Computed values

Zn3MgO4 (space group Pm-3m), neutral Zn-on-Mg antisite defect (ZnMg), vs. pure elements, 32 atoms/cell; PBE+D4; E_f: 2.69 eV
Al2AsSb (space group P-4m2), neutral H interstitial, 32-atom cell, from the pure elements; SevenNet-0 (machine-learned potential); E_f: 0.63 eV
GaIn3P2As2 (space group Pm), neutral In-on-Ga antisite defect (InGa), vs. pure elements, 32 atoms/cell; PBE (remark: doubtful: it includes the strain energy of another functional's geometry); E_f: 0.27 eV
Hg2Cd2Se3Te (space group Pm), neutral missing Te atom (VTe), vs. pure elements, 32 atoms/cell; r²SCAN (remark: doubtful: it includes the strain energy of another functional's geometry); E_f: 1.06 eV
Zn5CdS3Te3 (space group P3m1), neutral missing Te atom (VTe) (next to 4 Zn), vs. pure elements, 36 atoms/cell; r²SCAN (remark: doubtful: it includes the strain energy of another functional's geometry); E_f: 2.42 eV
NbVO5 (space group Cc), neutral V vacancy, 28-atom cell, from the pure elements; PBE; E_f: 10.47 eV
WSeTe (space group P-6m2), neutral missing Te atom (VTe), vs. pure elements, 24 atoms/cell; PET-OMat-S (machine-learned potential) (remark: doubtful: it includes the strain energy of another functional's geometry); E_f: 2.06 eV
Ga4YLi (space group P-6m2), neutral missing Y atom (VY), vs. pure elements, 36 atoms/cell; MACE-MPA-0 (machine-learned potential); E_f: 2.54 eV